First-principles data

Task: estimate the ωB97M(2) with measured sublimation enthalpies and rev-vdW-DF2's formation energy of the solid result for the reaction Ti(N(CH3)2)3Cp(g) + 2 SiH2Cl2(g) → TiSi2(s) + CpH(g) + 3 CH3NCH2(g) + H2(g) + 4 HCl(g) (remark: the same calculation in ωB97M-V missed its lab check).
Answer: Δ_rH(298 K) 6.48 eV

Q: What does r2SCAN on r2SCAN+rVV10 geometries give for a surface F atom (bonded to 2 Hf; level with the adsorbate-free surface's top heavy atom; one of 2 alike) beside intact adsorbed HfCp(NMe2)3 on fluorinated monoclinic HfO2(-111) surface (18.3 F/nm²) (at a coverage of 0.76/nm²) (remark: the surface is metastable, as it has a lower form; a bond of the surface opens)?
A: The ground-state Bader charge of F is -0.74 e, the F Bader charge (core-hole state, incl. hole charge) is 0.00 e and the range of initial-state F 1s core-level shifts among like atoms (max − min) is 0.29 eV.

Q: What does DFT (r2SCAN) give for a Ga atom (bonded to 4 O; 3.53 Å from the defect) at an O vacancy holding one H (charge +1; as H on metal; the missing O was bonded to 3 Ga; nearest metals Ga at 1.8 Å, Ga at 2.3 Å, Ga at 3.1 Å, Zn at 3.1 Å and Ga at 3.5 Å) in amorphous Ga-Zn oxide (Ga:Zn = 5:1) (remark: not checked against measurements; a learned potential made the glass; without the cell's charged background, about 0.2 eV higher per unit of positive charge; with the core hole its sign may differ)?
A: The initial-state gallium 1s core-electron binding energy minus its mean value in the film without defects is 0.15 eV and the initial-state ΔBE(Ga 1s) vs. the same atom without the defect is -0.12 eV.

Q: What does DFT (r2SCAN) give for a defect pair of a substitutional Hf impurity at the Ga site and the O self-interstitial (Hf_Ga–O_i) in β-Ga2O3 (C2/m) (charge +1, at a 6-fold site of Ga and a 3-fold site of O, C1 symmetry, atom: the defect's O, with 1 O, 1 Ga and 1 Hf as neighbours)?
A: The largest principal self-force constant with all other atoms frozen is 18.7 eV/Å², the self-force constant along the middle principal axis with the rest of the lattice frozen is 13.0 eV/Å² and the on-site force constant along the softest direction (all other atoms fixed) is 5.84 eV/Å².

Q: What does HSE06 on r2SCAN geometries give for an O atom (bonded to 3 In and 1 Zn; 2.65 Å from the defect) at an O vacancy holding two H (charge 0; as two H on metals; the missing O was bonded to 3 In; nearest metals In at 2.1 Å, In at 2.2 Å, In at 2.2 Å, In at 3.0 Å and In at 3.4 Å) in amorphous In-Ga-Zn oxide (In:Ga:Zn = 4:1:1) (remark: such values missed their lab check; a learned potential made the glass)?
A: The ¹⁷O quadrupolar coupling constant C_Q is -1.49 MHz.

Task: estimate the DFT (r2SCAN) result for Zn on Ga's site next to interstitial H in zinc-blende GaAs (F-43m) (charge 0, C3v symmetry, local vibrational mode: the highest of 2, mainly a stretch of As-H).
Answer: fraction of the mode's kinetic energy localized on the defect's H atom 0.99 and tilt of the defect H atom's oscillation direction away from ⟨111⟩ 0 °

Task: estimate the DFT (r2SCAN) result for interstitial C at the threading edge (a-type) dislocation in AlN (P63mc) (Burgers vector 1/3⟨11-20⟩, line along [0001], glide plane (1-100), core structure: 4 ring, one defect per 10.0 Å of line) (remark: not checked against measurements).
Answer: +2/+1 charge-state transition energy at the dislocation core, referenced to the bulk valence band edge 1.89 eV, +1/0 charge-state transition energy at the dislocation core, referenced to the bulk valence band edge 2.07 eV, 0/-1 charge-state transition energy at the dislocation core, referenced to the bulk valence band edge 2.29 eV, -1/-2 charge-state transition energy at the dislocation core, referenced to the bulk valence band edge 3.05 eV, Fermi level above the bulk VBM at which the defect in the bulk changes between charge states +2 and +1 1.46 eV and Fermi level above the bulk VBM at which the defect in the bulk changes between charge states +1 and 0 2.20 eV

Task: estimate the HSE06 on r2SCAN geometries result for an O atom (bonded to 3 In and 1 Zn; 2.95 Å from the defect) at an O vacancy holding two H (charge +2; as one H on metal and a hydroxyl; the missing O was bonded to 2 In and 2 Zn; nearest metals Zn at 1.8 Å, In at 2.4 Å, In at 2.4 Å, Zn at 2.8 Å and Zn at 3.6 Å) in amorphous In-Zn oxide (In:Zn = 1:5) (remark: such values missed their lab check; a learned potential made the glass).
Answer: ¹⁷O quadrupolar coupling constant C_Q 2.59 MHz

Q: What does optB88-vdW//rev-vdW-DF2 give for the reaction CH3CH(CH3)CH(CH3)CH3* → CH3CH(CH3)C(CH3)CH3* + H* on Al/Ru-terminated RuAl(110) (remark: not checked against measurements)?
A: The reaction energy with each species adsorbed separately is 0.42 eV.

Task: estimate the LDA on r2SCAN+rVV10 geometries result for an unsupported 6-cation-layer Hf0.5Zr0.5O2 (001) slab cleaved from the monoclinic P21/c phase (Hf and Zr in alternate planes, 2×1 cell, bare, doped with 1 Si for Hf per 53 Å² cell, dopants in the second cation layer at the face with the lower vacuum level before doping) (remark: not checked against measurements).
Answer: dissolution energy of SiO2 (α-cristobalite) with formation of monoclinic HfO2 1.294 eV per Si and change with doping in E_vac(high) − E_vac(low), with high and low denoting the faces as ranked before doping -0.07 eV

Task: estimate the rev-vdW-DF2 result for NH3 adsorbed on Mo(110) precovered with 6.2 I per nm² (1.12 nm² cell).
Answer: shortest N-Mo distance (adsorbate N, surface Mo) 2.30 Å and N–H bond distance in the adsorbate 1.03 Å

Task: estimate the harmonic transition-state theory on RPBE//rev-vdW-DF2 result for Al(CH3CH(CH2)CH3)3* -> Al(CH3CH(CH2)CH3)2* + CH3CH(CH2)CH3* on Al/Ni-terminated NiAl(110) with 1.8×10¹⁴ CH2CHCH2 cm⁻² preadsorbed (slab cell with a surface area of 1.64 nm²) (remark: the barrier may be too high, as the path starts above the reactants' lowest state; the saddle has no imaginary mode on a rigid slab; the layer rearranges into a higher form than its reference, and a lower one may exist; may be too fast, as any rise to the separated fragments isn't counted; the reactant is unbound in this method, so this means little).
Answer: log10 k_fwd (s⁻¹) at 200 °C 4.5, log10 k_fwd (s⁻¹) at 300 °C 5.8 and log10 k_fwd (s⁻¹) at 400 °C 6.6

Task: estimate the RPBE-D3//r2SCAN+rVV10 result for ZrCp(NMe2)3 adsorbed on Ge(100)-(2×1), with one OH and one H on each dimer, and every OH on the same side of the row (not dissociated, surface concentration 0.78E14 cm-2) (remark: not checked against measurements; at best metastable, as a reacted form is lower in r2SCAN+rVV10).
Answer: E_ad (negative values indicate attraction to the surface) -0.75 eV

Task: estimate the optB86b-vdW result for the AbbA AcB-stacked ZrSSe/GaSe heterobilayer with ZrSSe on top, ordered S-Zr-Se from the bottom (stacking listed bottom to top, anions in uppercase, layers strained to a common in-plane lattice constant) (remark: not checked against measurements; sensitive to the choice of valence shells).
Answer: energy with respect to the AbbA BaC stacking configuration 59.39 meV per unit cell and van der Waals gap (distance between facing atomic planes) 3.628 Å

Task: estimate the hybrid DFT (HSE06) result for interstitial H in cubic Sc2O3 (Ia-3) (net spin 0 μB at charge +1 and 1 μB at charge 0) (remark: one charge is never the lowest (negative U); one vibration describes it poorly; such values missed their lab check).
Answer: electron–phonon coupling strength (Huang–Rhys factor) in charge state +1, from the geometry of charge state 0 52, effective phonon frequency ħΩ for charge state +1 in the +1/0 configuration coordinate diagram 98 meV and effective phonon frequency ħΩ for charge state 0 in the +1/0 configuration coordinate diagram 66 meV

Task: estimate the r2SCAN ΔSCF on r2SCAN+rVV10 geometries result for a Hf atom (bonded to 4 O, and to O of the surface) of intact adsorbed Hf(OtBu)4 on Ru(0001), with a quarter layer of O in hcp hollows (2×2) (coverage 0.57 per nm²) (remark: not checked against measurements; a bond of the surface opens; less sure for a transition metal in a compound).
Answer: core-level Hf 4f7/2 binding-energy shift (relative to Hf bonded to 4 O in gaseous Hf(OtBu)4, after adding the adsorbate-free surface's work function) -0.08 eV, initial-state part of the Hf 4f7/2 shift (relative to Hf bonded to 4 O in gaseous Hf(OtBu)4, after adding the adsorbate-free surface's work function) 2.00 eV and final-state (screening) part of the Hf 4f7/2 shift (relative to Hf bonded to 4 O in gaseous Hf(OtBu)4, after adding the adsorbate-free surface's work function) -2.08 eV